{"compound": "La3MgZn2", "space_group": "P4/mmm, tetragonal", "method": "r2SCAN", "shear modulus of elasticity [GPa]": 22.3, "Young's modulus of elasticity [GPa]": 56.9, "Poisson's ratio σ": 0.28, "calculated density [g/cm3]": 5.64, "bulk modulus B [GPa]": 42.4, "Ranganathan–Ostoja-Starzewski anisotropy index": 1.7}
{"compound": "RbCoH3", "space_group": "P63/mmc, hexagonal", "method": "r2SCAN", "density of states at the Fermi energy [per eV per atom]": 0.049}
{"compound": "YPt4Ga", "space_group": "Cmcm, orthorhombic", "method": "r2SCAN", "volume per atom [Å³ per atom]": 17}
{"compound": "LaIrAs", "space_group": "I41md, tetragonal", "method": "r2SCAN", "absorptive part ε2 of the interband dielectric function averaged from 800 to 2500 nm": 20}
{"compound": "Ta4Rh5Ir4", "space_group": "I4/m, tetragonal", "method": "r2SCAN", "heat of formation [eV per atom]": -0.6}
{"compound": "Ca2Ni4Ge3P", "space_group": "P4mm, tetragonal", "method": "r2SCAN", "heat of formation [eV per atom]": -0.7}
{"compound": "NpSbTe", "space_group": "P4/nmm, tetragonal", "system": "neptunium-237 Mössbauer spectra", "method": "r²SCAN+rVV10", "Np isomer shift δ (vs. NpAl2) [mm/s]": 25}
{"compound": "C11H10N2O2", "space_group": "Cc, monoclinic", "method": "r²SCAN+rVV10", "nearest-neighbour bond length d(C–H) [Å]": 1.08, "nearest-neighbour bond length d(C–N) [Å]": 1.33, "nearest-neighbour bond length d(C–O) [Å]": 1.35}
{"compound": "C16H12Br2N4O", "space_group": "Fdd2, orthorhombic", "method": "r²SCAN+rVV10", "⟨q_Bader⟩(C) [e]": 0.14, "⟨q_Bader⟩(H) [e]": 0.18, "⟨q_Bader⟩(O) [e]": -1.27, "⟨q_Bader⟩(N) [e]": -0.77, "⟨q_Bader⟩(Br) [e]": -0.02}
{"compound": "Mo4Zn5", "space_group": "I4/mmm", "method": "r2SCAN", "wavelength of the dip in R(λ) [nm]": 510, "reflectivity at the dip wavelength [%]": 52}
{"compound": "Ni2H", "space_group": "P-3m1, trigonal", "method": "r2SCAN", "elastic stiffness C11 [GPa]": 332, "elastic stiffness C12 [GPa]": 168, "elastic stiffness C13 [GPa]": 139, "elastic stiffness C33 [GPa]": 352, "elastic stiffness C44 [GPa]": 74.0, "elastic stiffness C14 [GPa]": -13.9}
{"compound": "Ca2MgAu3Zn4", "space_group": "P-4m2", "method": "r2SCAN", "product of resistivity and electron mean free path along the least favourable axis [×10⁻¹⁶ Ω m²]": 20.5}
{"compound": "LiThPt2Ga2", "space_group": "P-3m1, trigonal", "method": "r2SCAN", "electronic density of states N(EF) with SO coupling [per eV per atom]": 0.49}
{"compound": "KIn2UCl8", "space_group": "P2/m", "method": "r²SCAN+rVV10", "volume per atom [Å³ per atom]": 32}
{"compound": "TlAgSeCl6", "space_group": "P312", "method": "r²SCAN+rVV10", "principal EFG component Vzz at the Cl site [×10²¹ V/m²]": 21.1, "(Vxx − Vyy)/Vzz at the Cl site": 0.33, "Cl NQCC (absolute value) [MHz]": 41.7, "Cl NQR frequency ν_NQR (highest line) [MHz]": 21.2}
{"compound": "ScZr3Ru4", "space_group": "R-3m, rhombohedral", "method": "r2SCAN", "heat of formation [eV per atom]": -0.7}
{"compound": "La6Sb4O12Se3", "space_group": "Fd-3m, cubic", "method": "r2SCAN", "bulk-to-shear modulus ratio": 2.51, "compressional wave velocity [km/s]": 4.67, "transverse sound velocity [km/s]": 2.38, "mean sound velocity vm [km/s]": 2.67, "characteristic Debye temperature Θ [K]": 300, "κ_min [W/(m K)]": 0.75}
{"compound": "Cs3Rb5H8", "space_group": "R-3m", "method": "HSE06", "computed band gap [eV]": 3.2}
{"compound": "Hg2ZnCl6", "space_group": "C2/c, monoclinic", "method": "r²SCAN+rVV10", "occupation n_5d per Hg atom": 9.9, "occupied Hg 5d band center relative to the valence band maximum [eV]": -5.26, "occupation n_3d per Zn atom": 10, "occupied Zn 3d band center relative to the valence band maximum [eV]": -5.31, "occupation n_3p per Cl atom": 5.6, "occupied Cl 3p band center relative to the valence band maximum [eV]": -1.74}
{"compound": "La5MnOs3O16", "space_group": "P-1, triclinic", "method": "r²SCAN+U", "elastic stiffness C24 [GPa]": -0.7, "elastic stiffness C25 [GPa]": 5.6, "elastic stiffness C26 [GPa]": -11.5, "elastic stiffness C34 [GPa]": -5.7, "elastic stiffness C35 [GPa]": 2.4, "elastic stiffness C36 [GPa]": -10.0}
{"compound": "AgIn2Ga", "space_group": "Amm2, orthorhombic", "method": "r2SCAN", "CIELAB lightness": 92, "CIE 1976 a* coordinate": 0.00, "CIELAB yellow-blue coordinate b*": 0.00, "CIELAB chroma": 0.00}
{"compound": "Sc2HfIr", "space_group": "Cmcm, orthorhombic", "method": "r2SCAN", "product of resistivity and electron mean free path along the least favourable axis [×10⁻¹⁶ Ω m²]": 45.2}
{"compound": "Rb2KMnF6", "space_group": "I4/m, tetragonal", "method": "r²SCAN+U", "E_hull [meV atom⁻¹]": 0.0, "calculated density [g/cm3]": 3.64}
{"compound": "K2Cu3PdF12", "space_group": "C2", "method": "r²SCAN shifted to the HSE06 gap", "refractive index in the long-wavelength limit": 1.70, "high-frequency dielectric constant": 2.89, "refractive index at a wavelength of 589 nm": 1.81, "optical birefringence (λ → ∞)": 0.160, "birefringence Δn at 589 nm": 0.277, "constringence": 6.2}